First-principles data

Compound	Symmetry	System	Functional	Result
KMg3ZnAsO3	Amm2	-	WC	conduction-band effective mass 0.13 m_0
FeB-type TiSi	Pnma	(100) surface, 9.8 Å film	PET-MAD-S 1.6 (machine-learned potential)	specific surface energy 2.66 J/m^2